DFT results

r²SCAN+rVV10 and r²SCAN gives In2SeS2 (I41md) (remark: signs depend on the cell's orientation) a piezoelectric strain constant d15 of -11.5 pC/N, a piezoelectric strain constant d31 of -4.7 pC/N and a piezoelectric strain constant d33 of 6.9 pC/N.

HSE06 gives electrons in the conduction band of alpha-HoSF a peak thermoelectric power factor per relaxation time at 300 K of 3.0 ×10¹⁰ W/(m K² s), a peak thermoelectric power factor per relaxation time at 600 K of 8.4 ×10¹⁰ W/(m K² s) and a peak thermoelectric power factor per relaxation time at 900 K of 15 ×10¹⁰ W/(m K² s).

r²SCAN+rVV10 predicts that orthorhombic HfY2S5 (Cmcm, orthorhombic) (remark: has imaginary modes; without LO-TO splitting) has a highest optical phonon frequency at Γ of 401 cm⁻¹.

r2SCAN predicts that monoclinic Mo4Bi2BaO16 (C2/c, monoclinic) has a static k value of 26.